N_O in low-density a-InGaZnO₄ (4.75 g/cm³), O site originally coordinated by two Ga at 1.83 and 1.85 Å and one Zn at 1.90 Å
functional: r2SCAN
remark: a learned potential made the glass; not checked against measurements, and a related check on crystals missed; the RPA puts such levels lower in energy; one site in one model; includes a lasting rearrangement of the glass; in a larger cell the conduction band may take its electrons
transition level below conduction band (+1/-1): 0.68 eV

hydrogen interstitial (H_i) in amorphous In-Ga oxide with In:Ga = 3:1, sample #1, 180 atoms
functional: r2SCAN
remark: a learned potential made the glass; the activation energy is too high, to judge by measurements
long-range migration barrier from the deepest site (charge +1): 1.29 eV

+2 charged peroxide defect (self-trapped holes) in amorphous indium gallium zinc oxide (In:Ga:Zn = 2:1:1), at most a few Å from an O site at E_VBM, starting coordination 3 × Zn (r = 1.92, 1.98, 2.09 Å) + 1 × In (r = 2.13 Å)
functional: HISS
remark: a learned potential made the glass; not checked against measurements, and a related check on crystals missed; one site in one model
transition level below conduction band (+2/0): 1.96 eV
transition level above valence band (+2/0): 1.43 eV

an O vacancy in amorphous In-Ga-Zn oxide (In:Ga:Zn = 5:1:3), 168-atom sample no. 5
functional: r2SCAN
remark: a learned potential made the glass; not checked against measurements
mean energy over all O sites, relative to the most stable form found (charge +2, each only locally relaxed): 1.51 eV
standard deviation of the energy over all O sites (charge +2, each only locally relaxed): 0.70 eV

amorphous SiO2 with 4.1 OH per nm², reaction WF6 → WF5* + F* at a full inhibitor layer of acetic acid (bound by AcOH + OH* → C2H3O2* + H2O; 3.4 per nm²), less one molecule per cell,, 1.45 nm² cell, gas at 10 Pa
functional: transition-state theory on ωB97M-V//r2SCAN+rVV10
remark: not checked against measurements; one patch of a glass that a learned potential made; the slab has a lower form; with estimated vibrations
log10 of the rate constant of the reaction from the adsorbed state in s⁻¹ (400 °C): 1.7

layered hexagonal (held flat) Al0.67Sc0.33N with In on 12.5% of the cation sites, stress-free, one quasi-random Al26Sc16In6N48 cell
functional: r2SCAN+rVV10
remark: the same calculation in HSE06 missed its lab check
calculated band gap (counting any defect levels): 2.11 eV

gas-phase dissociative electron attachment e⁻ + Rh(thd) → Rh + thd⁻, thd: 2,2,6,6-tetramethyl-3,5-heptanedionato
functional: B2GP-PLYP-D3(BJ)//ωB97X-D3(BJ)
remark: not checked against measurements; a ground state's spin is unsure; an atom's spin-orbit lowering may be too small
thermochemical threshold energy at 0 K: 0.52 eV

diffusion of the interstitial O along the Σ3 (111)[1-10] symmetric tilt grain boundary in CsCl-type IrAl
functional: r2SCAN
remark: not checked against measurements
segregation energy from the same defect in bulk IrAl (negative if bound): -2.54 eV

AA-stacked bilayer MoSe₂ (parallel, AbA AbA), biaxially strained by -2%, stacking written from the bottom layer up, anion sites capitalized
functional: rev-vdW-DF2
remark: not checked against measurements; sensitive to the choice of valence shells
energy relative to AbA BcB stacking: 70.09 meV per unit cell
interlayer spacing between the facing atomic planes: 3.788 Å

Pca2₁ Hf₀.₅Zr₀.₅O₂ with 3.12% Sr on cation sites, compensated by vacancies on 1.56% of O sites, fully relaxed, single Zr₁₆Hf₁₅SrO₆₃ SQS
functional: r2SCAN+rVV10
effective coordination number of Sr: 6.3
mean bond length of Sr: 2.441 Å
effective coordination number of Hf: 6.7
mean bond length of Hf: 2.129 Å
effective coordination number of Zr: 6.6
mean bond length of Zr: 2.143 Å

oxygen at a Σ7 (321)[1̄11] symmetrical tilt grain boundary in body-centered cubic tungsten, interstitial solute, areal density 5.32 nm⁻²
functional: LAK + Landauer transport
remark: the same calculation in r2SCAN missed its lab check on pure metals' clean boundaries; the solute changed the boundary's structure; may not be converged
specific resistance added to the clean boundary's: 0.77 fΩ m²
specific resistance: 2.15 fΩ m²
mean electron reflection probability: 60.9 %
Landauer conductance per area: 0.2836 ×10¹⁵ S/m²

CHNH adsorbed on Mo(110)
functional: rev-vdW-DF2
remark: this method missed its lab check
formation energy (against CH4(g), NH3(g) and H2(g)): -0.18 eV

Ge (germanium) (space group Fd3̄m), tensile loading in the [111] direction, uniaxial stress state
functional: r2SCAN
shortest Ge-Ge distance (among the unstrained crystal's neighbours, at the highest stress): 2.5 Å
longest Ge-Ge distance (among the unstrained crystal's neighbours, at the highest stress): 2.85 Å

lone Co adatom at an A-type step edge on the Co(0001) surface
functional: RPBE
distance to the nearest Co atom (at the step's foot): 2.33 Å
Bader charge (at the step's foot): 0.03 e
magnitude of its Hirshfeld spin moment (at the step's foot): 2.02 μB

hydroxylated monoclinic HfO₂ (1̄11) facet with 2.3 terminal OH and 2.3 μ-OH groups per nm², Br atom (bonded to Hf of the surface; accepting an H bond from O) of reacted HfBr4 (split into Br3Hf (on Hf and O) and Br (on Hf)), areal coverage of 0.76 per square nanometer
functional: r2SCAN on r2SCAN+rVV10 geometries
remark: other products may be lower
Bader charge of Br (ground state): -0.64 e
Bader charge of Br (with the core hole, counting its charge): 0.09 e
adsorbate's gain of Bader electrons with the core hole (which overstates the charge transfer): 0.21

Σ15 (5-12)[11-2] symmetric tilt grain boundary in fluorite CoSi2
functional: LAK + Landauer transport
remark: the same calculation in r2SCAN missed its lab check on pure metals' clean boundaries; a lower structure may exist
specific resistance: 1.93 fΩ m²
mean electron reflection probability: 60.4 %
Landauer conductance per area: 0.3137 ×10¹⁵ S/m²

2H-WS2 (space group P63/mmc), Cl on S's site, 2H polytype, at the measured lattice, charge +1, atom: S with 3 W at 2.40 Å, 3.2 Å from the defect
functional: HSE06 ΔSCF on r2SCAN geometries
remark: such values missed their lab check, which had only other elements
core-level S 2p binding-energy shift (relative to the perfect crystal): 0.55 eV

w-Zn₀.₆₇Mg₀.₃₃O:Sr with Sr at 4.17% of cation sites, fully relaxed, single Zn₃₀Mg₁₆Sr₂O₄₈ SQS
functional: r2SCAN+rVV10
remark: this method missed its lab check
optical permittivity perpendicular to c: 3.64
optical permittivity along c: 3.71

an isolated pair of neutral F and Hg atoms, lowest electronic state found, positive if the Hg end is positive
functional: scalar-relativistic r2SCAN
dipole moment (0.6 Å apart): 2.38 D
dipole moment (0.7 Å apart): -1.72 D
dipole moment (0.8 Å apart): -1.92 D
dipole moment (0.9 Å apart): -1.66 D
dipole moment (1 Å apart): -1.30 D
dipole moment (1.1 Å apart): -5.61 D

gaseous ReO3(OMe)⁺, doublet, cation of: methoxotrioxorhenium
functional: ωB97X-D3(BJ)
zero-point energy: 1.388 eV

the reaction Ta(N(CH3)2)2N* → Ta(N(CH3)2)N* + N(CH3)2* on N-terminated ε-TaN(10-11)
functional: harmonic transition-state theory on RPBE//rev-vdW-DF2
log10 of the forward rate constant in s⁻¹ (200 °C): 3.0
log10 of the forward rate constant in s⁻¹ (300 °C): 4.8
log10 of the forward rate constant in s⁻¹ (400 °C): 6.1
log10 of the backward rate constant in s⁻¹ (300 °C, per site at unit coverages): 5.4

gas-phase dissociation Ta(NEt2)3⁻ → Ta(NEt2)2 + NEt2⁻
functional: ωB97M-V//ωB97X-D3(BJ)
remark: not checked against measurements; more diffuse functions might bind the anion more; the ion is at best metastable
dissociation energy at 0 K: 2.83 eV

gaseous TaF(OH), name: fluoro(hydroxo)tantalum
functional: B2GP-PLYP-D3(BJ)//ωB97X-D3(BJ)
remark: not checked against measurements; a ground state's spin is unsure
vertical ionization energy: 7.58 eV
adiabatic ionization energy: 7.29 eV
vertical electron affinity: 0.98 eV
adiabatic electron affinity: 1.00 eV
anion vertical detachment energy: 1.03 eV

gaseous CoCl, name: cobalt monochloride
functional: CCSD(T)//ωB97X-D3(BJ)
remark: not checked against measurements; spin-contaminated
adiabatic ionization energy: 8.55 eV
vertical electron affinity: 1.53 eV
adiabatic electron affinity: 1.58 eV
anion vertical detachment energy: 1.88 eV

clean InP(110) slab, reaction Ga(CH3)3(g) → Ga(CH3)2* + CH3* (dissociative adsorption; Ga(CH3)2 goes to the P atom and CH3 to the In atom) at two bonded surface atoms (bare In and bare P), simulation cell of area 1.47 nm²
functional: transition-state theory on HSE06-D3(BJ)//r2SCAN+rVV10
remark: r2SCAN+rVV10 missed its lab check on barriers
log10 of the rate constant of crossing the barrier in s⁻¹ (from the adsorbed state, 400 °C): 9.4
log10 of the rate constant of crossing the barrier in s⁻¹ (from the adsorbed state, 550 °C): 10.0
log10 of the rate constant of crossing the barrier in s⁻¹ (from the adsorbed state, 700 °C): 10.3

amorphous In-Ga-Zn oxide (In:Ga:Zn = 2:2:1), Zn atom (neighbours O at 1.99, 2.01, 2.07, 2.13 and 2.14 Å; nearest metal Ga at 2.88 Å), defect-free, quenched sample 5
functional: r2SCAN
remark: not checked against measurements; a learned potential made the glass
initial-state Zn 1s binding-energy shift (relative to its element's mean in the defect-free film): 0.27 eV

scandium substituted on the hafnium site at the 180° domain wall on (010) in ferroelectric Pca2_1 HfO₂, tetragonal order parameter of equal sign on both sides, polar layers in registry, charge q = -1, defect at (0, 0, 0) referred to the nonpolar parent cell, 53 Å² of wall per defect, wall moves by O shifting within its tetrahedral cation cage
functional: HSE06 on r2SCAN+rVV10 geometries
remark: not checked against measurements
barrier for the same area of wall without the defect: 0.254 eV

beta-gallium sesquioxide (space group C2/m), Fe substitutional on Ga, charge 0, spin 5/2, on the Ga site with 6 O at a mean 2.00 Å, about Cs symmetry, nucleus: O with 2 Ga at 1.83 Å and 1 Fe at 1.96 Å, 1.96 Å from the atom with the most spin
functional: r2SCAN on HSE06 geometries
remark: in a test radical the isotropic part was over 25% off the all-electron value
isotropic ¹⁷O hyperfine coupling a: -18.1 MHz
axial ¹⁷O hyperfine coupling b (A∥ = a + 2b): -1.84 MHz

SrIrIn4 (space group Pmma), r2SCAN structure, axes b < c < a
functional: r2SCAN + Boltzmann transport with a constant mean free path
remark: this method missed its lab check
ordinary weak-field Hall coefficient at 295 K (negative if electron-like) (field along a): 8.38 ×10⁻¹⁰ m³/C
ordinary weak-field Hall coefficient at 295 K (negative if electron-like) (field along b): 5.92 ×10⁻¹⁰ m³/C
ordinary weak-field Hall coefficient at 295 K (negative if electron-like) (field along c): 9.50 ×10⁻¹⁰ m³/C
ordinary weak-field Hall coefficient at 295 K (negative if electron-like) (averaged over directions): 7.93 ×10⁻¹⁰ m³/C

HfO₂ (polar orthorhombic, No. 29) doped with Y and Nb on 12.5% and 12.5% of the cation sites respectively, stress-free, one Hf₂₄Y₄Nb₄O₆₄ SQS, monodomain, 1 = long axis, 3 = polarization direction with fluorite as the nonpolar reference
functional: PBEsol
remark: not checked against measurements
elastic constant C11: 345 GPa
elastic constant C22: 373 GPa
elastic constant C33: 360 GPa
elastic constant C23: 124 GPa
elastic constant C13: 105 GPa
elastic constant C12: 135 GPa

dimerized Si₀.₅Ge₀.₅(100)-(2×1) with all dimer atoms singly capped by hydrogen, etch step (*Si)Si(OH)3 + H2O(g) → *SiH + Si(OH)4(g) (H2O breaking the last Si-Si back bond; once the site has reacted with 2 H2O), site: Si, initial bonds (Å): O 1.63, O 1.64, O 1.65, Si 2.36, bond broken: 2.36 Å, cell area: 1.22 nm²
functional: RPBE//r2SCAN+rVV10
remark: not checked against measurements; may include the relief of strain in an etched pit; one random arrangement of the alloy
reaction energy (from the separated reactants to the separated products): -1.70 eV
reaction energy (from the separated reactants to the adsorbed products, before desorption): -1.43 eV
desorption energy of the gaseous product: -0.27 eV

MoFCl₂⁺ → MoCl₂⁺ + F (gas phase)
functional: ωB97M-V//ωB97X-D3(BJ)
remark: not checked against measurements
dissociation energy at 0 K: 4.73 eV